{"formula": "the reaction Ru(C2H5)Cp(CO)2* → Ru(CH3CH)Cp(CO)2* + H* on Ru(0001) precovered with 3.1 C2H5 per nm²", "case": "1.59 nm² cell", "xc": "harmonic transition-state theory on optB88-vdW//rev-vdW-DF2", "remark": "the same calculation in rev-vdW-DF2 missed its lab check on clean surfaces' barriers; the barrier may be too high, as the path starts above the reactants' lowest state; any barrier to entering the layer is left out; may be too fast, as any rise to the separated fragments isn't counted", "log10(reaction probability per collision from the gas) at 300 °C, site blocking by the layer ignored": 0.0}
{"formula": "dissociation of adsorbed MoOF4 into adsorbed MoF4 and O on CH3-precovered Mo(110) (7.1 CH3 per nm²)", "case": "1.12 nm² cell", "xc": "harmonic transition-state theory on rev-vdW-DF2", "remark": "this method missed its lab check on clean surfaces' barriers; the layer rearranges into a higher form than its reference, and a lower one may exist; any barrier to entering the layer is left out; may be too fast, as any rise to the separated fragments isn't counted", "log10(reaction probability per collision from the gas) at 300 °C, site blocking by the layer ignored": 0.0}
{"formula": "reaction Rh(MeCp)(chd)* → Rh(cyclo[CH2CHCHCHCHCH])(MeCp)* + H* on Rh(111) precovered with 7.6 O per nm²", "case": "1.57 nm² cell, chd: 1,3-cyclohexadiene", "xc": "harmonic transition-state theory on optB88-vdW//rev-vdW-DF2", "remark": "the same calculation in rev-vdW-DF2 missed its lab check on clean surfaces' barriers; the layer has a lower arrangement that the search missed; the layer rearranges into a higher form than its reference, and a lower one may exist; the search may have missed a lower arrangement of the layer; any barrier to entering the layer is left out; may be too fast, as any rise to the separated fragments isn't counted", "log10(reaction probability per collision from the gas) at 300 °C, site blocking by the layer ignored": 0.0}
{"formula": "CH3OH* → CH2OH* + H* on Ir(211) at a MeCp precoverage of 1.6 nm⁻²", "case": "1.82 nm² cell", "xc": "harmonic transition-state theory on optB88-vdW//rev-vdW-DF2", "remark": "the same calculation in rev-vdW-DF2 missed its lab check on clean surfaces' barriers; any barrier to entering the layer is left out", "log10(reaction probability per collision from the gas) at 300 °C, site blocking by the layer ignored": -2.2}
{"formula": "reaction Ni(tmeda)Cl2* → Ni(tmeda)Cl* + Cl* on Al/Ni-terminated NiAl(110) precovered with 3.0 CH3CH(CH2)CH3 per nm²", "case": "1.64 nm² cell, tmeda: tetramethylethylenediamine", "xc": "harmonic transition-state theory on RPBE//rev-vdW-DF2", "remark": "the barrier may be far too high, as the path may not begin at the reactant's lowest pose; any barrier to entering the layer is left out; may be too fast, as any rise to the separated fragments isn't counted; may be bound too weakly, as this method favours another spin", "log10(reaction probability per collision from the gas) at 300 °C, site blocking by the layer ignored": -26.9}
{"formula": "reaction CoCp(CO)2* → CoCp(CO)* + CO* on Co/Si-terminated CoSi(100) precovered with 5.1 CH3 per nm²", "case": "1.56 nm² cell", "xc": "harmonic transition-state theory on RPBE//rev-vdW-DF2", "remark": "may be too fast, as any rise to the separated fragments isn't counted", "log10(reaction probability per collision from the gas) at 300 °C, site blocking by the layer ignored": -18.2}
{"formula": "the reaction SiH2I2* → SiH2I* + I* on Si-terminated Mo3Si(110) precovered with 3.7 N(CH3)2 per nm²", "case": "1.35 nm² cell", "xc": "harmonic transition-state theory on optB88-vdW//rev-vdW-DF2", "remark": "the same calculation in rev-vdW-DF2 missed its lab check on clean surfaces' barriers; the layer rearranges into a higher form than its reference, and a lower one may exist; the search may have missed a lower arrangement of the layer; any barrier to entering the layer is left out", "log10(reaction probability per collision from the gas) at 300 °C, site blocking by the layer ignored": 0.0}
{"formula": "the reaction Ti(N(CH3)2)2Cl2* → Ti(CH3NCH2)(N(CH3)2)Cl2* + H* on Si-terminated C54-TiSi2(111) precovered with 8.8 Cl per nm²", "case": "1.36 nm² cell", "xc": "harmonic transition-state theory on optB88-vdW//rev-vdW-DF2", "remark": "the same calculation in rev-vdW-DF2 missed its lab check on clean surfaces' barriers; the barrier may be too high, as the path starts above the reactants' lowest state; the surface itself rearranges; counts from the reactant's rearranged layer; the top may be too high, as its layer is in a higher form than the reactant's; the search may have missed a lower arrangement of the layer; may include a further rebuilding of the surface; may be too fast, as any rise to the separated fragments isn't counted", "log10(reaction probability per collision from the gas) at 300 °C, site blocking by the layer ignored": -11.0}
{"formula": "dissociation of adsorbed H2 into 2 adsorbed H on Si-terminated TaSi2(10-12) precovered with Cl at 9.2 atoms/nm²", "case": "1.53 nm² cell", "xc": "harmonic transition-state theory on RPBE//rev-vdW-DF2", "remark": "the layer has a lower arrangement that the search missed; the surface itself rearranges; counts from the reactant's rearranged layer; the top may be too high, as its layer is in a higher form than the reactant's; may include a further rebuilding of the surface; the layer is metastable; getting through the layer probably has a higher barrier", "log10(reaction probability per collision from the gas) at 300 °C, site blocking by the layer ignored": -8.6}
{"formula": "reaction Al(CH3CH(CH2)CH3)3* → Al(CH3CH(CH2)CH3)2* + CH3CH(CH2)CH3* on Al-terminated θ-CuAl2(001) precovered with 1.6 acac per nm²", "case": "1.83 nm² cell, acac: acetylacetonate", "xc": "harmonic transition-state theory on r2SCAN+rVV10//rev-vdW-DF2", "remark": "the same calculation in rev-vdW-DF2 missed its lab check on clean surfaces' barriers; any barrier to entering the layer is left out; only an estimate, as no saddle converged; may be too fast, as any rise to the separated fragments isn't counted", "log10(reaction probability per collision from the gas) at 300 °C, site blocking by the layer ignored": -2.0}
{"formula": "dissociation of adsorbed AlCl3 into adsorbed AlCl2 and Cl on the F-covered, Al-terminated Al3Ti(110) surface (15.0 F nm⁻²)", "case": "1.4 nm² cell", "xc": "harmonic transition-state theory on rev-vdW-DF2", "remark": "this method missed its lab check on clean surfaces' barriers; the saddle has no imaginary mode on a rigid slab; the surface itself rearranges; counts from the reactant's rearranged layer; may include a further rebuilding of the surface; any barrier to entering the layer is left out; may be too fast, as any rise to the separated fragments isn't counted", "log10(reaction probability per collision from the gas) at 300 °C, site blocking by the layer ignored": -0.8}
{"formula": "SiHCl3* → SiCl3* + H* on Ni/Si-terminated NiSi(111) with 1.9 EtCp/nm² preadsorbed", "case": "1.54 nm² cell", "xc": "harmonic transition-state theory on rev-vdW-DF2", "remark": "this method missed its lab check on clean surfaces' barriers; any barrier to entering the layer is left out; the saddle is mainly another motion than the bond's breaking; may be too fast, as any rise to the separated fragments isn't counted", "log10(reaction probability per collision from the gas) at 300 °C, site blocking by the layer ignored": -2.1}
{"formula": "decomposition of WCl6* to WCl5* + Cl* over silicon-terminated tetragonal WSi2(112) with preadsorbed iodine (4.8 atoms/nm²)", "case": "1.24 nm² cell", "xc": "harmonic transition-state theory on RPBE//rev-vdW-DF2", "remark": "the saddle has no imaginary mode on a rigid slab; the layer rearranges into a higher form than its reference, and a lower one may exist; may be too fast, as any rise to the separated fragments isn't counted", "log10(reaction probability per collision from the gas) at 300 °C, site blocking by the layer ignored": -17.5}
{"formula": "dissociation of adsorbed SiH2I2 into adsorbed SiH2I and I on the Cl-covered, Si-terminated NbSi2(10-12) surface (9.1 Cl nm⁻²)", "case": "1.53 nm² cell", "xc": "harmonic transition-state theory on r2SCAN+rVV10//rev-vdW-DF2", "remark": "the same calculation in rev-vdW-DF2 missed its lab check on clean surfaces' barriers; the layer has a lower arrangement that the search missed; the surface itself rearranges; counts from the reactant's rearranged layer; the top may be too high, as its layer is in a higher form than the reactant's; the search may have missed a lower arrangement of the layer; may include a further rebuilding of the surface", "log10(reaction probability per collision from the gas) at 300 °C, site blocking by the layer ignored": -29.9}